crystal & case & functional & remark & result \\
\hline
Pd at the Σ11 (113)[1-10] symmetric tilt grain boundary in fcc Ir & one solute atom per 0.86 nm² & r²SCAN & only its sign was checked against measurements & change in ideal work of separation per segregant atom, Rice-Wang thermodynamic model, segregant at its most favourable site on either fracture surface (negative if embrittling) -0.75 eV; change in ideal work of separation per area, solute in its most stable free-surface site on either side -0.14 J m-2 \\
Mn substituting for Ti at the coincidence interface of C54 TiSi2(001) with Ti-terminated TiN(111) & one solute atom per 1.38 nm², matched at 7:19 surface cells, rotated by 4.2°, TiN strained by -3.1% and -3.6%, with a the shortest axis and c the longest & r²SCAN & this method missed its lab check; an idealized interface, with no sites tried inside the TiN; the host has moments that may be an artifact; the interface was relaxed in a higher electronic state; the conductor would break within itself first & Rice-Wang strengthening energy per solute atom (positive = strengthening, negative = embrittling), solute remaining on the TiSi$_{2}$ surface -0.02 eV; ΔW$_{sep}$ (solute on the TiSi$_{2}$ fracture surface) 0.00 J m-2 \\
Si solute at a Σ27 [1$\bar{1}$0](115) symmetric tilt GB in FCC Cu & A = 1.00 nm² per solute & r²SCAN & only its sign was checked against measurements & Δ(2γ_int) per solute atom in the Rice-Wang model, solute in the as-cleaved position (negative = embrittling) -0.11 eV; solute-induced change in work of separation, without solute migration to a more stable surface site -0.02 J m-2 \\
Ni at the coincidence interface of Ru(0001) with Ti(0001) & one solute atom per 1.01 nm², matched at 16:13 surface cells, rotated by 13.9°, Ti strained by 2.2% and 2.2% & RPBE & the same calculation in r2SCAN missed its lab check; an idealized interface, with no sites tried inside the Ti; the conductor would break within itself first & Rice-Wang change in work of separation per solute atom, solute on the Ti fracture surface (negative if embrittling) -0.08 eV \\
C_Si at the NiSi$_{2}$(111) (Si-terminated)/TaN(0001) (WC-type, Ta-terminated) coincidence interface & Γ = 1/0.88 atoms/nm², 7:12 interface supercell, twisted by 10.9°, TaN lattice strained -1% and -1% & PBEsol & the same calculation in r2SCAN missed its lab check; an idealized interface, with no sites tried inside the TaN; the conductor would break within itself first & Rice-Wang strengthening energy per solute atom (positive = strengthening, negative = embrittling), solute remaining on the NiSi$_{2}$ surface 1.83 eV \\
interfacial Ga at coincident Mo(001)/TiN(001) & Γ = 1/0.79 atoms/nm², 8:9 interface supercell, twisted by 45°, TiN lattice strained -0.7% and -0.7% & PBEsol & the same calculation in r2SCAN missed its lab check; an idealized interface, with no sites tried inside the TiN & Rice-Wang strengthening energy per solute atom (positive = strengthening, negative = embrittling), solute remaining on the TiN surface 2.59 eV \\
Bi at the Σ13 (431)[$\bar{1}$11] symmetric tilt grain boundary in bcc Mo & A = 1.01 nm² per solute & PBEsol & only its sign in r2SCAN was checked against measurements & change in ideal work of separation per segregant atom, Rice-Wang thermodynamic model, segregant at its most favourable site on either fracture surface (negative if embrittling) -3.16 eV \\
Si at the Ir(111)/TaN(0001) coincidence interface with N-terminated WC-type TaN & Γ = 1/1.02 atoms/nm², 16:13 interface supercell, twisted by 13.9°, TaN lattice strained 2.7% and 2.7% & PBEsol & the same calculation in r2SCAN missed its lab check; an idealized interface, with no sites tried inside the TaN; the fracture surfaces are metastable & Rice-Wang strengthening energy per solute atom (positive = strengthening, negative = embrittling), solute remaining on the TaN surface 0.38 eV \\
Ta at the coincidence interface of Ir(111) with N-terminated TiN(111) & one solute atom per 1.02 nm², matched at 16:13 surface cells, rotated by 13.9°, TiN strained by 0.8% and 0.8% & RPBE & the same calculation in r2SCAN missed its lab check; an idealized interface, with no sites tried inside the TiN & Rice-Wang strengthening energy per solute atom (positive = strengthening, negative = embrittling), solute remaining on the TiN surface 1.32 eV \\
aluminum at the coincidence-lattice interface between Ru(0001) and the Si-terminated (111) face of cubic 3C-SiC & Γ = 1/0.76 atoms/nm², 4:3 interface supercell, twisted by 30°, SiC lattice strained 1.4% and 1.4% & RPBE & the same calculation in r2SCAN missed its lab check; an idealized interface, with no sites tried inside the SiC; a lower, rearranged form on a fracture surface isn't counted; includes a transfer of charge that parted faces wouldn't have & Rice-Wang strengthening energy per solute atom (positive = strengthening, negative = embrittling), solute remaining on the SiC surface -0.18 eV \\
CoSi$_{2}$(111)/bcc Ta(110) coincidence interface with Si-terminated CoSi$_{2}$, B on a Si site & one solute per 1.22 nm² of interface, lattice-matched at 5:8 surface cells with a 24.7° twist, mismatch strain of 0.5% and -1.5% taken up by Ta & r²SCAN & this method missed its lab check; an idealized interface, with no sites tried inside the Ta; the conductor would break within itself first & Rice-Wang change in work of separation per solute atom, solute on the Ta fracture surface (negative if embrittling) 0.88 eV; change in ideal work of separation per area, solute remaining on the Ta surface 0.12 J m-2 \\
Cu substituting for Ni at the coincidence interface of NiAl(110) with bcc Ta(110) & one solute atom per 0.70 nm², matched at 2:3 surface cells, rotated by 0°, Ta strained by 0.1% and 0.1% & PBEsol & the same calculation in r2SCAN missed its lab check; an idealized interface, with no sites tried inside the Ta; the conductor would break within itself first & Rice-Wang change in work of separation per solute atom, solute on the Ta fracture surface (negative if embrittling) 0.54 eV \\
interstitial boron at the coincidence boundary between the (110) face of tetragonal WSi$_{2}$ and the N-terminated TiN(111) surface & Γ = 1/0.71 atoms/nm², 4:9 interface supercell, twisted by 0.2°, TiN lattice strained 1.2% and 0.4% & RPBE & the same calculation in r2SCAN missed its lab check; an idealized interface, with no sites tried inside the TiN; the fracture surfaces are metastable & Rice-Wang strengthening energy per solute atom (positive = strengthening, negative = embrittling), solute remaining on the TiN surface -1.59 eV \\
interstitial N at the coincidence interface of tetragonal MoSi2(110) with N-terminated WC-type TaN(0001) & Γ = 1/0.71 atoms/nm², 4:9 interface supercell, twisted by 0.1°, TaN lattice strained 2.8% and 2.5% & PBEsol & the same calculation in r2SCAN missed its lab check; an idealized interface, with no sites tried inside the TaN; the fracture surfaces are metastable & Rice-Wang strengthening energy per solute atom (positive = strengthening, negative = embrittling), solute remaining on the MoSi$_{2}$ surface -1.47 eV \\
P substituting for Mo at the coincidence interface of tetragonal MoSi2(110) with Si-terminated 3C-SiC(111) & one solute atom per 0.71 nm², matched at 4:9 surface cells, rotated by 0.1°, SiC strained by -2% and -2.3% & RPBE & the same calculation in r2SCAN missed its lab check; an idealized interface, with no sites tried inside the SiC; includes a transfer of charge that parted faces wouldn't have & Rice-Wang strengthening energy per solute atom (positive = strengthening, negative = embrittling), solute remaining on the SiC surface -3.16 eV \\
S at the Σ11 (113)[1-10] symmetric tilt grain boundary in fcc Ag & one solute atom per 0.70 nm² & RPBE & only its sign in r2SCAN was checked against measurements & change in ideal work of separation per segregant atom, Rice-Wang thermodynamic model, segregant at its most favourable site on either fracture surface (negative if embrittling) -1.10 eV \\